{"formula": "CrIr₇", "sg": "Fm3̄m", "case": "-1.5% (111) biaxial strain", "xc": "r²SCAN", "remark": "doubtful", "M_orb for the most magnetic atomic species [μ_B]": 0.050, "strain energy [meV atom⁻¹]": 16.51, "mean biaxial stress (tension positive) [GPa]": -13.06}
{"formula": "Fe2Co", "sg": "P-3m1", "case": "+2.4% biaxial strain in the (0001) plane", "xc": "WC", "M_orb for the most magnetic atomic species [μ_B]": 0.069}
{"formula": "CoPt2Zn", "sg": "P4mm", "xc": "PBEsol", "M_orb for the most magnetic atomic species [μ_B]": 0.049}
{"formula": "NiPd₂Fe", "sg": "P4/mmm", "case": "+2% (001) biaxial strain", "xc": "LDA", "M_orb for the most magnetic atomic species [μ_B]": 0.099}